Simulation summary

ZrPt$_3$Ge$_4$ (#6), on the lattice of ZrNi3Ge4 by vdW-DF2 → average DOS within approximately ±0.2 eV of the Fermi level 0.387 states/eV per atom